Simulation summary

[r2SCAN+rVV10] Y–Gd co-doped polar o-phase Hf0.5Zr0.5O2 (Pca2_1) with Y on 3.12% and Gd on 3.12% of cation sites, compensated by vacancies on 1.56% of O sites, stress-free, one quasi-random Hf15Zr15YGdO63 cell, uniform polarization reversal with oxygen crossing the cation planes, through Pbcm (remark: not checked against measurements): switching barrier = 144.0 meV per formula unit, energy of the reversed state relative to the start, with the dopants left in place = 3.4 meV per formula unit, spontaneous polarization (half the charge switched along c) = 66.1 μC/cm²
[r²SCAN] additional tin atom in the amorphous Ti37Al27C36 matrix, relaxed from the largest voids, mean over sites (remark: this method missed its lab check; a learned potential made the glass; other atoms move most in some hops; some hops don't start from their lowest state; single hops understate the barrier to diffusion): barrier of the easiest single hop = 1.24 eV, solution energy at the easiest hop's saddle (against bulk Sn) = 2.58 eV
[r²SCAN] 4H-SiC in P63mc, S on C's site, 4H polytype, hexagonal (h) C site, charge +2: on-site force constant of S (softest direction) = 19.5 eV/Å², on-site force constant of S (intermediate direction) = 19.8 eV/Å², on-site force constant of S (stiffest direction) = 19.8 eV/Å²
[r²SCAN] GaN in #186, wurtzite structure, in tension along [2-1-13], other stresses relaxed: true tensile stress (at 1% tensile strain) = 2.78 GPa, true tensile stress (at 2.5% tensile strain) = 6.94 GPa, true tensile stress (at 5% tensile strain) = 13.5 GPa, true tensile stress (at 7.5% tensile strain) = 19.5 GPa, true tensile stress (at 10% tensile strain) = 25.0 GPa, true tensile stress (at 12.5% tensile strain) = 29.7 GPa
[a mean-field microkinetic model on r2SCAN+rVV10//rev-vdW-DF2 (worse than guessing on published processes)] thermal ALD of Mo on Mo(110) from Mo(CH2CHCH2)4, then N2H4, doses: 10 Pa for 2 s then 100 Pa for 10 s, with 5 s purges (remark: this model missed its lab check; the precursor already loosens a ligand as it lands; the model has no sink for the precursor's carbon, so any that stays limits growth; saturation is unsure, as dense layers rebuild the surface; no growth of Mo, with solid C favoured; that may be false, as this functional puts deposition too far uphill): net Mo growth per cycle (200 °C) = 0.00 atoms/nm², net Mo growth per cycle (300 °C) = 0.00 atoms/nm²
[harmonic transition-state theory on optB88-vdW//rev-vdW-DF2] the reaction Ru(EtCp)(dmpd)* + O* → Ru(cyclo[C(CH2CH2)CHCHCHCH])(dmpd)* + OH* on Ru(10-11), dmpd: 2,4-dimethylpentadienyl (remark: the same calculation in rev-vdW-DF2 missed its lab check on barriers): log10 of the forward rate constant in s⁻¹ (200 °C, per site at unit coverages) = -3.2, log10 of the forward rate constant in s⁻¹ (300 °C, per site at unit coverages) = -0.5, log10 of the forward rate constant in s⁻¹ (400 °C, per site at unit coverages) = 1.3, log10 of the backward rate constant in s⁻¹ (300 °C, per site at unit coverages) = -23.6
[ωB97M-V//ωB97X-D3(BJ)] the gas-phase dissociation NHCl2⁺ → NCl2⁺ + H (remark: not checked against measurements): dissociation energy at 0 K = 3.90 eV
[ωB97M-V//ωB97X-D3(BJ)] gas-phase dissociative ionization e⁻ + HfCp(NH2)2 → Hf(NH2)2 + Cp⁺ + 2 e⁻ (remark: not checked against measurements; the spin-orbit correction may lower a closed shell slightly too much): thermochemical threshold energy at 0 K = 12.55 eV